Calculated properties

At the DFT (r2SCAN) level, the H interstitial paired with the H interstitial in GaAs (in the q = 0 charge state) (remark: such values missed their lab check; one k-point can split like atoms by about 0.3 eV) shows an As 3d core-electron binding energy shift ΔCEBE referenced to defect-free bulk (initial-state model, mean of 4 atoms at a distance of 2.8 Å from the defect centre) of -0.01 eV and an As 3d core-electron binding energy shift ΔCEBE referenced to defect-free bulk (initial-state model, mean of 2 atoms at a distance of 2.9 Å from the defect centre) of -0.03 eV.